First-principles data

rev-vdW-DF2 predicts that the band of the antisymmetric C-H stretch of CH2 bonded to C and Si (mixed with the antisymmetric C-H stretch of CH2 bonded to two C; one mode per cell) at the reacting site after the step O-H* + Si(nPr)(OMe)3 → O-Si(nPr)(OMe)2* + MeOH on OH-terminated α-cristobalite SiO2(101) with 4.9 single Si-OH groups per nm² (1.6 nm² cell) (remark: not checked against measurements; the product may have lower forms) has an infrared intensity (per cell, field normal to the surface) of 0.0 km/mol.

CCSD(T) with measured sublimation enthalpies gives the reaction Ir(C2H4)2(acac)(g) + 5/2 H2(g) → Ir(s) + 2 C2H4(g) + 2 CO(g) + 3 CH4(g) (acac: acetylacetonate) a reaction enthalpy at 298 K of -0.99 eV.

PBEsol + Boltzmann transport with a constant mean free path gives tetragonal Ca5Ge3 (space group I4/mcm, #140) (r2SCAN structure) (remark: not checked against measurements; the structure isn't fully relaxed) a transverse orbital magnetoresistance Δρ/ρ (averaged over three axes, with field times mean free path at 100 T nm) of 2.8 %, a transverse orbital magnetoresistance Δρ/ρ (averaged over three axes, with field times mean free path at 1000 T nm) of 93 %, a longitudinal orbital magnetoresistance Δρ/ρ (averaged over three axes, with field times mean free path at 100 T nm) of 0.87 % and a longitudinal orbital magnetoresistance Δρ/ρ (averaged over three axes, with field times mean free path at 1000 T nm) of 10 %.

r2SCAN gives an isolated [10-10] nanowire with a diameter of 0.46 nm, made of hexagonal tantalum mononitride (space group P-6m2, #187) (8 atoms per repeat, as Ta4N4) (remark: this method missed its lab check on elements' work functions; partly reconstructed from the ideal cut; counted from a Fermi level inside its gap) a work function of 3.97 eV.

ωB97M-V//ωB97X-D3(BJ) predicts that the product complex of the gas-phase silylation Ni(CH2CHCH2)2 + SiH4 → Ni(CH2CHCH2)(SiH3) + CH3CHCH2 (singlet) (remark: not checked against measurements) has an enthalpy at 298 K relative to the separated reactants of -55.8 kJ/mol.

HSE06 on r²SCAN+rVV10 geometries predicts that zinc blende GaN with Sc on 25% of the cation sites (stress-free, one quasi-random Ga36Sc12N48 cell) (remark: this method missed its lab check) has a computed band gap (counting any defect levels) of 3.6 eV.

r²SCAN+rVV10 predicts that the reaction MoO2Cl2 → MoO2Cl* + Cl* (dissociative adsorption) on bare Si(100) showing the p(2×2) buckled-dimer structure (1.18 nm² cell) (remark: this method missed its lab check on barriers; no saddle was found; the barrier from the intact adsorbed state is unknown) has an activation barrier (from the start of the path) of 0.00 eV.

r²SCAN-D4//ωB97X-D3(BJ) predicts that the gas-phase dissociative ionization e⁻ + PCl2(OSiMe3) → PCl(OSiMe3) + Cl⁺ + 2 e⁻ (remark: not checked against measurements) has a thermochemical threshold energy at 0 K of 16.52 eV.

r2SCAN predicts that substitutional W in hexagonal rhenium (space group P6_3/mmc, #194) (remark: not checked against measurements) has a solution energy (against bulk W) of 0.62 eV.

r2SCAN gives an O atom (of a hydroxyl; neighbours In at 2.26 Å (which has 6 O), In at 2.28 Å (5 O), In at 2.33 Å (6 O); H at 0.980 Å; 0.98 Å from the defect) at interstitial H (charge +1; as a hydroxyl; nearest metals In at 2.7 Å, In at 2.7 Å, Ga at 2.8 Å, In at 2.8 Å and In at 2.9 Å) in amorphous InGaO_x (In/Ga = 1/1) (remark: such values missed their lab check; a learned potential made the glass; includes a lasting rearrangement of the glass) a quadrupole coupling C_Q of ¹⁷O of -5.30 MHz and a field-gradient asymmetry η of 0.27.

r²SCAN+rVV10 gives a Pbcn-phase HfO2 supercell with 6.25 Y and 3.12 Ti substituents per 100 cation sites and 1.56 charge-compensating vacancies per 100 O sites (stress-free, one quasi-random Hf29Y2TiO63 cell) an effective coordination number of Y of 5.9, a mean bond length of Y of 2.228 Å, an effective coordination number of Hf of 5.7, a mean bond length of Hf of 2.079 Å, an effective coordination number of Ti of 4.7 and a mean bond length of Ti of 1.897 Å.

harmonic transition-state theory on optB88-vdW//rev-vdW-DF2 gives the decomposition CH3C(O)CHCCH2* → CH3CCHCCH2* + O* over Si-terminated PtSi(011), indexed with b < a < c (remark: the same calculation in rev-vdW-DF2 missed its lab check on barriers) a log10 of the forward rate constant in s⁻¹ (200 °C) of -0.9, a log10 of the forward rate constant in s⁻¹ (300 °C) of 1.5, a log10 of the forward rate constant in s⁻¹ (400 °C) of 3.2 and a log10 of the reaction probability per collision from the gas (300 °C) of 0.0.

harmonic transition-state theory on optB88-vdW//rev-vdW-DF2 predicts that the surface reaction CoH(ads) + H(ads) → Co(ads) + H2(ads) on Co(0001) (remark: the same calculation in rev-vdW-DF2 missed its lab check on barriers; probably too high; only an estimate, as no saddle converged) has a log10 of the forward rate constant in s⁻¹ (200 °C, per site at unit coverages) of 4.9, a log10 of the forward rate constant in s⁻¹ (300 °C, per site at unit coverages) of 6.6, a log10 of the forward rate constant in s⁻¹ (400 °C, per site at unit coverages) of 7.8 and a log10 of the backward rate constant in s⁻¹ (300 °C, per site at unit coverages) of 10.3.

r2SCAN gives a Zn atom (bonded to 4 O; 2.40 Å from the defect) at an O vacancy (charge +2; the missing O was bonded to 1 In, 1 Ga and 2 Zn; nearest metals Zn at 2.4 Å, Zn at 2.4 Å, Ga at 2.6 Å, Zn at 3.3 Å and Ga at 3.4 Å) in amorphous In-Ga-Zn-O (In:Ga:Zn = 1:1:2) (remark: such values missed their lab check; a learned potential made the glass; includes a lasting rearrangement of the glass) a quadrupole coupling C_Q of ⁶⁷Zn of 30.0 MHz and a field-gradient asymmetry η of 0.59.

rev-vdW-DF2 predicts that atomic F adsorbed on Mo/Si-terminated tetragonal MoSi2(110) (remark: this method missed its lab check on binding energies) has a harmonic free energy of adsorption at 10 Pa (200 °C) of -3.95 eV, a harmonic free energy of adsorption at 10 Pa (300 °C) of -3.74 eV and a harmonic free energy of adsorption at 10 Pa (400 °C) of -3.54 eV.

PBE0-D3(BJ)/SMD//B3LYP-D4 predicts that the aqueous Si(OSiH3)2Cl-OSiH3 + HF reaction (Si–O cleavage, SiO2 cluster model) (3 further explicit waters, etchant at 1 mol/L, associative path) (remark: this method missed its lab check) has a Gibbs energy barrier at 25 °C (largest rise from the reactants or any minimum reached first) of 59.7 kJ/mol and a log10 of the Eyring rate per bond in s⁻¹ (25 °C, 1 mol/L of etchant) of 2.3.

optB88-vdW//rev-vdW-DF2 gives the reaction CoCp(CO)2(g) + 2 SiH4(g) → CoSi2(s) + 5/2 C2H2(g) + 2 CO(g) + 4 H2(g) (remark: this method missed its lab check, putting depositions too far uphill) an electronic reaction energy of 5.30 eV, a reaction free energy with each gas at 1 bar (200 °C) of 1.32 eV, a reaction free energy with each gas at 1 bar (300 °C) of 0.58 eV and a reaction free energy with each gas at 1 bar (400 °C) of -0.17 eV.

TASK on r²SCAN geometries gives Sb-doped 4H-SiC (P6₃mc, 1.0×10²¹ cm⁻³, 2.08% of C sites substituted) (periodic array of neutral dopants, site beside 4 Si (hexagonal), at the undoped r2SCAN lattice, site symmetry 3m, no spin-orbit coupling) (remark: not checked against measurements; another form is close in energy, and other methods may prefer it) a shift on doping of the lowest level into which the valence band edge splits of -0.360 eV, a spectral weight of the lowest level into which the valence band edge splits of 34 %, a shift on doping of the second-lowest level into which the valence band edge splits of 0.290 eV and a spectral weight of the second-lowest level into which the valence band edge splits of 60 %.

r²SCAN+rVV10 gives tetragonal (P42/nmc) ZrO2 with La on 12.5% of the cation sites and compensating vacancies on 3.12% of the O sites, with the dopants clustered on neighbouring sites (stress-free, Zr28La4O62 cell) (remark: not checked against measurements; the tetragonal cell is distorted, and is tetragonal only on average; the atoms moved further after the cell was relaxed, which leaves some stress) a shortest edge of the pseudocubic cell of 5.154 Å, a middle edge of the pseudocubic cell of 5.165 Å and a longest edge of the pseudocubic cell of 5.234 Å.

PBE0-D3(BJ)//ωB97X-D3(BJ) gives the gas-phase ion-pair formation e⁻ + CF2=CFCH=CH2 → C2F3⁻ + C2H3⁺ + e⁻ (parent molecule: 1,1,2-trifluoro-1,3-butadiene) (remark: not checked against measurements) a thermochemical threshold energy at 0 K of 11.84 eV.

PBEsol predicts that perovskite SrTiO3 ((110) film at -2% biaxial strain, space group Imm2) (remark: not checked against measurements) has a lowest zone-center optical phonon (20-atom cell, no LO-TO splitting) of 52 cm-1 and a highest zone-center optical phonon (20-atom cell, no LO-TO splitting) of 843 cm-1.

transition-state theory with Eckart tunneling on CCSD(T)//ωB97X-D3(BJ) gives the gas-phase formation of Hf(SiH3)F3 and SiH3F from HfF4 and Si2H6 by silylation (remark: not checked against measurements; its basis overbinds saddles with such heavy atoms, so the barrier is probably too low) a log10 of the rate constant in cm³ molecule⁻¹ s⁻¹ (100 °C, high-pressure limit) of -34.0, a log10 of the rate constant in cm³ molecule⁻¹ s⁻¹ (200 °C, high-pressure limit) of -29.7, a log10 of the rate constant in cm³ molecule⁻¹ s⁻¹ (300 °C, high-pressure limit) of -26.9 and a log10 of the rate constant in cm³ molecule⁻¹ s⁻¹ (400 °C, high-pressure limit) of -24.9.

HSE06 gives orthorhombic AlNi2Lu2 (space group Immm, #71) (r2SCAN structure, axes a < b < c) a mean Fermi velocity of 6.63 ×10⁵ m/s.

HSE06 predicts that a-Al2O3/a-InGa3Zn2O8 interface with a nearby oxygen vacancy (1.9 Å into the amorphous Al2O3 from interface 2, at a site bonded to 2 Al) (remark: one site in one model) has a net spin moment (charge state 0) of 0.00 μB and a shortest distance across the vacancy, Al-Al (charge state 0) of 5.02 Å.